Simulation summary

[harmonic transition-state theory on r2SCAN+rVV10//rev-vdW-DF2] reaction Ru(CH2CHCHCH2)(PhEt)* → Ru(CH2CHCHCH2)* + PhEt* on Ru(0001) precovered with 7.5 CO per nm², 1.59 nm² cell, PhEt: ethylbenzene (remark: the same calculation in rev-vdW-DF2 missed its lab check on clean surfaces' barriers; may be too fast, as any rise to the separated fragments isn't counted): log10 of the reaction probability per collision from the gas (300 °C, if the layer doesn't block it) = 0.0
[harmonic transition-state theory on rev-vdW-DF2] NbBr5(ads) → NbBr4(ads) + Br(ads) on Si-terminated NbSi2(10-12) at an Br precoverage of 6.5 nm⁻², surface cell area 1.53 nm² (remark: this method missed its lab check on clean surfaces' barriers; the surface itself rearranges; the barrier may be far too high, as the top wasn't joined to the reactant; any barrier to entering the layer is left out; no saddle, as the path falls straight to the products; may be too fast, as any rise to the separated fragments isn't counted): log10 of the reaction probability per collision from the gas (300 °C, if the layer doesn't block it) = -4.5